r²SCAN predicts that an O atom (bonded to 2 In and 2 Zn; 3.97 Å from the defect) at an O vacancy (charge 0; the missing O was bonded to 1 In and 2 Zn; nearest metals In at 1.2 Å, Zn at 2.3 Å, Zn at 2.4 Å, In at 3.0 Å and Zn at 3.1 Å) in amorphous indium gallium zinc oxide with an atomic ratio of In:Ga:Zn = 2:1:3 (remark: not checked against measurements; a learned potential made the glass; includes a lasting rearrangement of the glass; with the core hole its sign may differ) has an initial-state ΔBE(O 1s) vs. the O mean in the defect-free film of 0.23 eV and a ΔEB(O 1s, initial state) with respect to the same site in the defect-free cell of -0.35 eV.
B2GP-PLYP-D3(BJ)//ωB97X-D3(BJ) gives the gas-phase EI fragmentation TeO₂Cl + e⁻ → [TeOCl]⁺ + O + 2e⁻ (remark: not checked against measurements) a thermochemical onset at 0 K of 11.21 eV.
PBE0-D3(BJ)//ωB97X-D3(BJ) predicts that the gas-phase dissociative electron attachment e⁻ + WO2(OEt)2 → WO(OEt)2⁻ + O (remark: not checked against measurements) has a thermochemical onset at 0 K of 6.44 eV.
transition-state theory on rev-vdW-DF2//r2SCAN+rVV10 gives the reaction Mo(PhEt)2 → C16H19Mo* + H* (by C-H scission; Mo(PhEt)2 = bis(ethylbenzene)molybdenum) on bare W(110) (1.13 nm² cell, gas at 10 Pa) (remark: this method missed its lab check on sticking probabilities; a lower, reacted state exists; a structure isn't fully relaxed; crowded by its periodic images) a decadic logarithm of the reaction probability per incident molecule at 250 °C of 0.0.
optB88-vdW//rev-vdW-DF2 predicts that the elementary step MoO₂F* + * → MoOF* + O* on Mo(110) (remark: the same calculation in rev-vdW-DF2 missed its lab check) has a forward activation barrier from the adsorbed reactant of 0.22 eV.
HSE06 on r2SCAN geometries gives an O atom (bonded to 2 In and 1 Ga; 3.12 Å from the defect) at interstitial H (charge -1; as H on metal; nearest metals Ga at 1.7 Å, In at 2.0 Å, Ga at 3.3 Å, In at 3.3 Å and In at 3.4 Å) in non-crystalline In-Ga oxide of metal composition In:Ga = 1:1 (remark: such values missed their lab check; a learned potential made the glass; usually not the lowest form at this charge) a ¹⁷O QCC (C_Q) of -5.43 MHz.
ωB97M-V/SMD//B3LYP-D4 predicts that the third transition state in the aqueous cleavage of the Si-O bond of Si(CH3)(OH)2-OSiH3 (a cluster model of a low-k organosilicate) by HF with HCl (3 further explicit waters, etchant at 1 mol/L, its parts already together, associative path; at this point: Si-O breaks and H transfer) has a Wiberg index of the scissile Si–O bond to the leaving group of 0.27, an intrinsic atomic orbital (IAO) charge on the Si center of 1.85 e and an IAO atomic charge on the departing O atom of -0.85 e.
r2SCAN + T-matrix and Boltzmann transport gives In on Ga's site in zinc-blende GaSb [F-43m] (neutral, 1e20 defects/cm³) (remark: this method missed its lab check) an average phonon-defect scattering rate at 0.5 THz of 0.017 ns⁻¹, an average phonon-defect scattering rate at 1 THz of 0.73 ns⁻¹, an average phonon-defect scattering rate at 1.5 THz of 37 ns⁻¹, an average phonon-defect scattering rate at 2 THz of 19 ns⁻¹ and an average phonon-defect scattering rate at 3 THz of 0.68 ns⁻¹.